According to LDA, the (100) surface of CoNi2Si6 (Immm) (5.7 Å film) (remark: doubtful) has an electronic DOS in a window of about ±0.2 eV centered on the Fermi energy of 0.496 states/eV per atom. At the GGA-PBEsol level, the (110) surface of SrPdCdGa2 (P4/nmm) (6.6 Å film) (remark: doubtful) shows an electronic DOS in a window of about ±0.2 eV centered on the Fermi energy of 0.557 states/eV per atom. At the GGA-PBE level, RuNi (10-10) (R-3m, No. 166) (6.1-Å-thick slab) shows an electronic DOS in a window of about ±0.2 eV centered on the Fermi energy of 1.843 states/eV per atom. According to LDA, GST124 (R-3m, No. 166) (remark: doubtful) has an electronic DOS in a window of about ±0.2 eV centered on the Fermi energy of 0.324 states/eV per atom. At the GGA-PBEsol level, gallium antimonide (I-4m2, No. 119) shows an electronic DOS in a window of about ±0.2 eV centered on the Fermi energy of 0.383 states/eV per atom and a mean Fermi speed of 12.24 10⁵ m/s. At the GGA-PBE level, VMoN2 (P63/mmc) shows an electronic DOS in a window of about ±0.2 eV centered on the Fermi energy of 0.299 states/eV per atom. According to GGA-PBE, NiCuAl (I4mm) has an electronic DOS in a window of about ±0.2 eV centered on the Fermi energy of 0.442 states/eV per atom and a mean Fermi speed of 6.671 10⁵ m/s. According to GGA-PBEsol, a (111) slab of ThTl3 (~11 Å thick, outermost Th replaced by Lu) (remark: doubtful) has an electronic DOS in a window of about ±0.2 eV centered on the Fermi energy of 0.702 states/eV per atom. According to GGA-PBE, B1 indium nitride (110) (11.5-Å-thick slab) has an electronic DOS in a window of about ±0.2 eV centered on the Fermi energy of 0.195 states/eV per atom. According to LDA, a 2D sheet of MnNiSe2 (R3m, No. 160) (2 monolayers) has an electronic DOS in a window of about ±0.2 eV centered on the Fermi energy of 0.508 states/eV per atom, a spin polarization near the Fermi level of 53.45 % and a largest atomic spin magnetic moment of 3.605 μB. According to LDA, TiMoPt2Ni2 (010) (Cm, No. 8) (4.1-Å-thick slab) has an electronic DOS in a window of about ±0.2 eV centered on the Fermi energy of 1.221 states/eV per atom. According to LDA, PdAuSn8 (C222, No. 21) has an electronic DOS in a window of about ±0.2 eV centered on the Fermi energy of 0.384 states/eV per atom.